Formula  Space group  Case  Functional  Remark  Substitutional energy [eV]
ordered In0.5Al0.5Sb  #160  Ge_Al (site 2 of 2), sublattice concentration 1/8  r2SCAN  -  1.3
HgZnTe2  Pmn21  Se substituting for Te (next to 3 Hg and 1 Zn), 1 in 16  HSE06  doubtful: it includes the strain energy of another functional's geometry  -0.2
HfFePdAl  #119  Pb_Al, sublattice concentration 1/8  PBEsol  -  1.8
Ca2Al2Se5  #164  In_Al, sublattice concentration 1/8  r2SCAN+D3(BJ)  -  0.6
In3GaP3As  Amm2  Ti substituting for Ga, 1 in 4  r2SCAN+D3(BJ)-ATM  -  0.1
Sc8As3PSe4  #166  S_Se (site 1 of 2), sublattice concentration 1/8  PBEsol  -  -0.4
tetragonal VIr  -  Zn_Ir, sublattice concentration 1/16  HSE06  doubtful: the cells may differ in a second way, such as a distortion that only some of them made, so their differences needn't come from the stated change  0.3
Nb3WV2C6  #6  Ta_Nb (site 3 of 3), sublattice concentration 1/6  HSE06  -  -0.1
YRh4Ga6  #187  Cu_Rh (9-fold site), sublattice concentration 1/12  PBEsol  -  1.2
In4Al4P5Sb3  #6  Ge_P (site 4 of 5), sublattice concentration 1/10  HSE06  doubtful: it includes the strain energy of another functional's geometry  1.5
Sb4Te3  #12  Mn_Sb (site 4 of 4), sublattice concentration 1/24  PET-OMat-S (machine-learned potential)  doubtful: it includes the strain energy of another functional's geometry  -0.1
Ga6N2P3As  #156  Te_As, sublattice concentration 1/4  BEEF-vdW  doubtful: it includes the strain energy of another functional's geometry  0.9
Fr3Cu3As2  #166  Ge_As, sublattice concentration 1/8  r2SCAN  -  1.7
In6PAs2Sb3  #156  Te_As (site 2 of 2), sublattice concentration 1/6  PBEsol  doubtful  0.1
CuHgF5  #12  Cd_Hg, sublattice concentration 1/4  PBEsol  -  -2.1
Sr2SeBr2  -  Cl_Br in a sheet, sublattice concentration 1/14  r2SCAN+D3(BJ)  -  -0.4
InS  #58  Bi_S, sublattice concentration 1/16  r2SCAN+rVV10+SOC  doubtful: it relaxed to a cell whose proportions differ from the given one's by over 8%  2.9
TiOBr  #59  Cl_Br, sublattice concentration 1/8  r2SCAN+D3(BJ)  doubtful: the cells may differ in a second way, such as a distortion that only some of them made, so their differences needn't come from the stated change  -0.6
IrO2  P42/mnm  Ru substituting for Ir, 1 in 8  r2SCAN  doubtful  -0.8
BiTe2  #12  S_Te (site 3 of 4), sublattice concentration 1/24  rVV10  -  -0.2
Ni3In  P63/mmc  Co substituting for Ni, 1 in 18  PBEsol  -  0.4
VSiC2  #156  Ga_Si (site 2 of 3), sublattice concentration 1/12  PBEsol  -  1.3
Ag5Al7  #10  Si_Al (next to 7 Ag and 5 Al), sublattice concentration 1/14  TM  doubtful: it includes the strain energy of another functional's geometry  0.4
Ta2Co3Al3  #115  Cu_Co (next to 4 Al, 4 Co and 4 Ta), sublattice concentration 1/12  HSE06  doubtful: the cell isn't fully relaxed  0.4